First-principles data

Crystal  Symmetry  System  Functional  Remark  Ea of the net-transport (non-tracer) diffusivity of Au along b at 300 °C [eV]  log₁₀ of the b-axis Au diffusivity for net mass transport (not the tracer diffusivity) in cm²/s at 100 °C  log₁₀ of the b-axis Au diffusivity for net mass transport (not the tracer diffusivity) in cm²/s at 300 °C  log₁₀ of the b-axis Au diffusivity for net mass transport (not the tracer diffusivity) in cm²/s at 400 °C
AlAu  P2_1/m, monoclinic  stoichiometric compound, cell setting with β = 92°  PBEsol + transition-state theory with r2SCAN vibrations  the same calculation in r2SCAN missed its lab check on diffusion in compounds; a lower path may exist  1.76  -25.6  -17.4  -15.1